We ran ωB97X-D3(BJ) on the product complex of the gas-phase ligand exchange Rh(Me-amd)(CO)2 + Zn(C2H5)2 → Rh(C2H5)(CO)2 + Zn(Me-amd)(C2H5) (singlet; Me-amd: N,N'-dimethylacetamidinate) and found that its S − S(separated reactants) at 298 K and 1 bar is -203.5 J/(mol K), its bond length d_Rh–Zn of the additional bond between the two reacting species is 2.50 Å, its Rh–Zn Mayer BO (additional inter-reactant bond) is 0.32 and its Hirshfeld group charge Q of the atoms originating from the first reactant is 0.03 e.
We ran r²SCAN on interstitial Zr diffusion in alpha-quartz GeO2 (path: the lowest for long-range travel along one line, charge +2) (remark: not checked against measurements) and found that its Em is 2.16 eV, its ΔVm (> 0 if the migration barrier rises under compression) is -0.6 Å3, its dE_m/dε for in-plane biaxial strain, (001) plane (ε > 0 in tension) is 49 meV/%, its (∂Em/∂ε)_min over orientations, uniaxial stress along [100], tension positive is -16 meV/% and its maximum strain derivative of the migration barrier over orientations, uniaxial stress along [100] (tensile strain positive) is 53 meV/%.
When a Zn atom (bonded to 4 O and 1 H; to 4 O without the defect; 2.01 Å from the defect) at an O vacancy holding one H (charge -1; as H on metal; the missing O was bonded to 1 Ga and 3 Zn; nearest metals Zn at 1.6 Å, Zn at 1.8 Å, Ga at 1.9 Å, Zn at 2.0 Å and In at 3.4 Å) in non-crystalline InGaZnO4 is calculated with r²SCAN (remark: such values missed their lab check; a learned potential made the glass; metals trap two of the electrons, and in HSE06 such forms are almost never as stable as charge +1; the sign means little, as η is near 1), the ⁶⁷Zn NQCC (C_Q) is 20.9 MHz and the asymmetry ηQ of the quadrupole coupling tensor is 0.99.
When the reaction SiCl* → Cl* + Si* on Ru/Si-terminated CsCl-type RuSi(110) precovered with 14.4 Si per nm² (slab area 0.97 × 10⁻¹⁴ cm² per cell) is calculated with rev-vdW-DF2 (remark: the barrier may be too high, as the path starts above the reactants' lowest state; the saddle has no imaginary mode on a rigid slab; the surface itself rearranges), the breaking Si-Cl bond distance at the TS is 2.47 Å, the transition-state net Bader charge of the adsorbate is -0.24 e and the zero-point vibrational energy correction to the forward reaction barrier is -0.04 eV.
We ran optB86b-vdW on monolayer SnSSe on monolayer HfSe2, Se-Sn-S from the bottom, in AbC CbA stacking (sites labeled bottom to top, uppercase for anions and lowercase for cations, strained to the same lattice parameter) (remark: not checked against measurements; sensitive to the choice of valence shells) and found that its E_tot − E_tot(AbC AcB stacking) is 79.05 meV per unit cell and its interlayer distance between facing atomic planes is 3.659 Å.
When aqueous [Te(C4H2O6)(OH)4]²⁻ (octahedral, singlet, ligand bound by 2 alcohol O; ligand, in any protonation state: L-tartrate) is calculated with B3LYP-D4/C-PCM with 12 explicit outer waters, the mean Te–O bond length to the ligand's alcohol group is 2.008 Å, the mean Te–O(hydroxido) bond length is 1.961 Å, the number of solute–H···OH₂ hydrogen bonds to the outer waters is 1 and the number of solute–outer water hydrogen bonds with the solute as acceptor is 9.
When a Zn atom (bonded to 4 O at 1.90 to 2.10 Å) in non-crystalline In–Ga–Zn oxide with [In]:[Ga]:[Zn] = 2:1:2 (quenched structure 5, no defects) is calculated with r²SCAN (remark: such values missed their lab check; a learned potential made the glass), the ⁶⁷Zn NQCC (C_Q) is 21.4 MHz and the asymmetry ηQ of the quadrupole coupling tensor is 0.82.
We ran LDA on r2SCAN+rVV10 geometries on a free-standing (001) slab of polar orthorhombic (Pca21) ZrO2 with 6 cation layers (polar axis: c, cell: 1x2 (53 Å²), adsorbates per cell: 2 each of OH⁻ (positive face) and H⁺ (negative face), dopants per cell: 1 Zn on Zr sites (middle layers), O vacancies per cell: 1) (remark: not checked against measurements; the doped film is only metastable; includes a rearrangement of a face) and found that its Zn solution energy with wurtzite ZnO as source and monoclinic ZrO2 as sink is 0.927 eV per Zn.
When Sn_{Ti} in hexagonal titanium aluminum nitride (Ti2AlN) (P63/mmc, #194) is calculated with r²SCAN, the net Bader charge of tin is -1.14 e, the atomic magnetic moment of tin is 0 μ_B, the defect relaxation volume is 8.2 Å3, the minimum Sn-Al distance is 2.63 Å, the minimum Sn-N distance is 2.76 Å and the minimum Sn-Ti distance is 3.06 Å.
When gaseous NiMe2(cod) (name: (1,5-cyclooctadiene)dimethylnickel) is calculated with r2SCAN-D4//ωB97X-D3(BJ) (remark: not checked against measurements; the double hybrid and the other functionals disagree), the ionisation energy (vertical) is 6.97 eV and the electron affinity E(optimized neutral) − E(optimized anion) is 0.26 eV.
When orthorhombic CaAu2 intermetallic (Imma, #74) ((101) single crystal, transport along [11-1], fully diffuse surface scattering (p = 0)) is calculated with r2SCAN + a Boltzmann size-effect model (remark: not checked against measurements; its bulk resistivity comes from a calculation that missed its lab check), the line resistivity at 295 K (5 nm CD, aspect ratio 1) is 51.1 micro-ohm cm, the line resistivity at 295 K (10 nm CD, aspect ratio 1) is 32.0 micro-ohm cm and the line resistivity at 295 K (20 nm CD, aspect ratio 1) is 22.5 micro-ohm cm.
When a Cl atom (in CH3AlCl; bonded to Al, and to Si of the surface) of reacted AlMe2Cl (split into CH3AlCl (on Ge and Si) and CH3 (on Si)) on bare Si0.5Ge0.5(100), with buckled dimers (p(2×2)) (coverage 0.82 per nm²) is calculated with r2SCAN+rVV10 (remark: one random arrangement of the alloy; other products may be lower), the chlorine–aluminum bond length is 2.24 Å, the length of the Cl-Si bond to the substrate is 2.44 Å and the Δz above the uppermost heavy atom of the adsorbate-free surface is 1.4 Å.